Calculated properties

β-Ga2O3 (C2/m), Li substitutional on Ga complexed with a Sn substitutional on Ga, charge 0, spin 1/2, on the Ga site with 6 O at a mean 2.00 Å and the Ga site with 6 O at a mean 2.00 Å, about C1 symmetry, nucleus: Ga with 6 O at 1.93 to 2.05 Å, 2.05 Å from the atom with the most spin | r2SCAN on HSE06 geometries (remark: the isotropic part lacks core polarization; in a test radical the isotropic part was over 25% off the all-electron value) | ⁶⁹Ga isotropic hyperfine coupling -45.9 MHz | anisotropic part (A∥ − a_iso)/2 of the ⁶⁹Ga hyperfine interaction -0.71 MHz